Calculated properties

Task: estimate the LAK result for Ni$_{8}$N (#225) (+1% uniaxial strain along [001]).
Answer: average DOS within approximately ±0.2 eV of the Fermi level 0.985 states/eV per atom, spin polarization near the Fermi level -72.79 % and maximum local spin moment 0.851 μ_B

Task: estimate the vdW-DF-C09 result for Mg$_{2}$LiCd$_{3}$Cu$_{2}$ (#21).
Answer: average DOS within approximately ±0.2 eV of the Fermi level 0.233 states/eV per atom

Q: What does LDA give for MoPd$_{3}$ (#166)?
A: The average DOS within approximately ±0.2 eV of the Fermi level is 1.081 states/eV per atom and the mean carrier speed at the Fermi energy is 3.658 10⁵ m/s.

Task: estimate the LDA result for MoRuCo (Amm2) (+1% biaxial strain in the (001) plane).
Answer: average DOS within approximately ±0.2 eV of the Fermi level 1.055 states/eV per atom

Q: What does GGA-PBEsol give for W$_{3}$TaB$_{4}$ (#38)?
A: The average DOS within approximately ±0.2 eV of the Fermi level is 0.325 states/eV per atom.

Task: estimate the HSE06 result for YGe$_{2}$ (#139).
Answer: average DOS within approximately ±0.2 eV of the Fermi level 0.429 states/eV per atom and mean carrier speed at the Fermi energy 7.531 10⁵ m/s

Task: estimate the r²SCAN result for SrLaZn$_{2}$Si$_{2}$ (#164) (+0.75% biaxial strain in the (0001) plane).
Answer: average DOS within approximately ±0.2 eV of the Fermi level 0.371 states/eV per atom, strain energy 1.277 meV/atom and average in-plane stress (σ$_{xx}$ + σ$_{yy}$)/2 (tensile > 0) 1.222 GPa

Q: What does MS-PBEl give for IrPtAg$_{2}$Al$_{4}$ (#99) (+3% uniaxial strain along [100], other dimensions held)?
A: The average DOS within approximately ±0.2 eV of the Fermi level is 0.307 states/eV per atom, the strain energy is 6.931 meV/atom and the tension-positive uniaxial stress is 4.622 GPa.

Task: estimate the LDA result for Mn$_{2}$IrCo$_{2}$PdGa$_{2}$ (#115) (at 4 GPa).
Answer: average DOS within approximately ±0.2 eV of the Fermi level 0.469 states/eV per atom, spin polarization near the Fermi level 37.69 % and maximum local spin moment 3.103 μ_B

Q: What does SCAN give for Bi$_{2}$RuTiO$_{6}$ (#12)?
A: The average DOS within approximately ±0.2 eV of the Fermi level is 0.292 states/eV per atom.

Task: estimate the r²SCAN result for Ti$_{4}$AuC$_{2}$As (#187) (+4.5% uniaxial strain along [11-20], other dimensions held).
Answer: average DOS within approximately ±0.2 eV of the Fermi level 0.696 states/eV per atom, strain energy 20.60 meV/atom and tension-positive uniaxial stress 10.61 GPa

Q: What does revTPSS give for Sr$_{2}$PdAg (#225)?
A: The average DOS within approximately ±0.2 eV of the Fermi level is 0.506 states/eV per atom and the mean carrier speed at the Fermi energy is 6.322 10⁵ m/s.

Q: What does TASK give for MnNbZn$_{4}$ (#216) (on the lattice of TiNbZn4)?
A: The average DOS within approximately ±0.2 eV of the Fermi level is 0.245 states/eV per atom, the spin polarization near the Fermi level is 37.73 % and the maximum local spin moment is 3.952 μ_B.

Task: estimate the GGA-PBEsol result for Mg$_{3}$Ni$_{3}$P$_{4}$ (#215).
Answer: average DOS within approximately ±0.2 eV of the Fermi level 0.384 states/eV per atom

Task: estimate the GGA-PBEsol result for TlErS$_{2}$ (#194).
Answer: average DOS within approximately ±0.2 eV of the Fermi level 1.532 states/eV per atom, spin polarization near the Fermi level -93.66 % and maximum local spin moment 2.708 μ_B

Task: estimate the optB88-vdW result for La$_{2}$Mo$_{2}$C$_{3}$ (#12) (-1.5% biaxial strain in the (100) plane) (remark: doubtful: the average over energy may be far from the value at the Fermi level itself, and can even change the other way).
Answer: average DOS within approximately ±0.2 eV of the Fermi level 0.441 states/eV per atom